First-principles data

DFT-r2SCAN gives an O atom (bonded to 3 Ga at 1.87 to 1.93 Å) in amorphous indium-gallium oxide (1:2 In:Ga) (defect-free, quenched sample 2) (remark: such values missed their lab check; a learned potential made the glass) a quadrupole coupling C_Q of ¹⁷O of 5.88 MHz and a field-gradient asymmetry η of 0.43.

r²SCAN with HSE06 band edges gives the Mnᵢ defect in Si₂ON₂ (disilicon dinitride oxide) [No. 36] (remark: a lower state may be missing; less sure for a partly filled d or f shell; an unsure finite-size correction; the host's gap may be too narrow) a transition level above valence band (+2/+1) of 3.50 eV and a transition level below conduction band (+2/+1) of 3.11 eV.

r²SCAN+rVV10 predicts that a surface Hf atom (bonded to 6 O, and to N of the adsorbate; 1.5 Å below the adsorbate-free surface's top heavy atom) beside intact adsorbed SiMe2(NMe2)2 on (1̄11)-oriented monoclinic HfO₂ after surface hydroxylation (2.3 × 10¹⁴ terminal and 2.3 × 10¹⁴ bridging OH groups/cm²) (coverage 0.76 per nm²) has a shortest bond length Hf-O of 2.08 Å, a longest bond length Hf-O of 2.22 Å and a bond length Hf-N (to the adsorbate) of 2.63 Å.

RPBE ΔSCF on r²SCAN+rVV10 geometries predicts that a C atom (bonded to H and 2 C; one of 2 alike) of intact adsorbed RuCp2 on bare Mo(110) (coverage 0.89 per nm²) (remark: not checked against measurements; partly dissociated, with a bond stretched by over 18%) has a core-level C 1s binding-energy shift (relative to C bonded to H, 2 C and Ru in gaseous RuCp2, after adding the adsorbate-free surface's work function) of -1.68 eV.

DD-RSH-CAM predicts that the Sn_S defect in 2H-tungsten disulfide has a transition level above valence band (0/-1) of 0.67 eV, a transition level below conduction band (0/-1) of 0.95 eV, a transition level above valence band (-1/-2) of 1.13 eV and a transition level below conduction band (-1/-2) of 0.49 eV.

DFT-PBEsol predicts that C randomly substituted for N in ZrN (zirconium nitride) [No. 225] (12.0 per 100 lattice sites, or 24% of the N sites) has a shortest distance from C to the nearest C of 3.23 Å, a shortest distance from C to the nearest N of 3.19 Å, a shortest distance from C to the nearest Zr of 2.26 Å, a shortest distance from N to the nearest N of 3.18 Å, a shortest distance from N to the nearest Zr of 2.26 Å and a shortest distance from Zr to the nearest Zr of 3.20 Å.

DFT-PBEsol gives a-Ni₂Si (melt-quenched) (remark: a learned potential made the glass) a typical distance from Si to the nearest Si of 2.71 Å, a typical distance from Si to the nearest Ni of 2.23 Å and a typical distance from Ni to the nearest Ni of 2.44 Å.

DD-r²SCAN predicts that the Hᵢ–Pd_Si complex in diamond cubic silicon (net spin 1 μB at charge 0 and 0 μB at charge -1) (remark: the spin is unsure; such values missed their lab check) has a vertical emission energy if radiative (electron capture at charge 0) of 0.17 eV, a vertical photoionization energy (electron release from charge -1) of 0.51 eV, a vertical emission energy if radiative (hole capture at charge -1) of 0.64 eV and a vertical photoionization energy (hole release from charge 0) of 0.98 eV.

B2GP-PLYP-D3(BJ)//ωB97X-D3(BJ) predicts that the gas-phase dissociative ionization e⁻ + ZrF(NMe2)2 → Zr(NMe2)2⁺ + F + 2 e⁻ (remark: not checked against measurements) has a thermochemical threshold energy at 0 K of 12.31 eV.

ωB97M-V//ωB97X-D3(BJ) predicts that gaseous MgCl(NH2) (name: amidochloromagnesium) has a N 2p share of the orbital emptied by vertical ionization of 98 % and a root-mean-square radius of the orbital emptied by vertical ionization of 1.1 Å.

LAK on r²SCAN geometries predicts that InAs (F-43m) with 6.25% of the As atoms replaced by Ge (1.1×10²¹ cm⁻³) (periodic array of neutral dopants, at the undoped r2SCAN+rVV10 lattice, no spin-orbit coupling) (remark: the same calculation in HSE06 missed its lab check) has a rise of the absorption edge of 0.435 eV, an optical effective mass of the holes of 0.497 m_e and a unscreened plasma energy of 1.76 eV.

r²SCAN on HSE06 geometries predicts that the Fe_Ti defect in anatase (titanium dioxide) (charge 0, spin 2, about D2d symmetry, nucleus: O with 1 Fe at 1.83 Å and 2 Ti at 2.01 Å, 1.83 Å from the atom with the most spin, mean of 2 alike) (remark: in a test radical the isotropic part was over 25% off the all-electron value) has an isotropic ¹⁷O hyperfine coupling a of -5.46 MHz and an axial ¹⁷O hyperfine coupling b (A∥ = a + 2b) of 4.57 MHz.